DFT results

According to DFT-r2SCAN, a C vacancy in a stack of monoclinic HfO2(001) between TaC(001) electrodes (4.4 Å inside the electrode from interface 1, at a site bonded to 6 Ta, 7.5×10¹³ per cm²) (remark: one site in one model) has a shortest distance across the vacancy, Ta-Ta of 3.22 Å. At the DFT-r2SCAN level, V_N in the a-Al2O3/TaN(001) stack (two TaN(001) electrodes, O excess of 4.8 nm⁻²) (in the electrode's outer plane at interface 1, at a site bonded to 5 Ta, 8.0×10¹³ per cm²) (remark: one site in one model) shows a shortest distance across the vacancy, Ta-Ta of 2.87 Å.